Calculated properties

Q: What does r2SCAN+rVV10//rev-vdW-DF2 give for Co(CH2CHCH2)* → Co* + CH2CHCH2* on the Co/Si-terminated CoSi2(110) surface (remark: this method puts whole depositions too far uphill)?
A: The reaction energy (each species adsorbed separately) is -0.55 eV.

Q: What does HSE06 (relaxed in HSE06) give for amorphous gallium zinc oxide (Ga:Zn = 5:1 in atomic ratio) with interstitial fluorine (mean over sites, Fermi level at the conduction band minimum, against ½F2) (remark: a learned potential made the glass; not checked against measurements)?
A: The formation energy (charge -1) is -3.64 eV.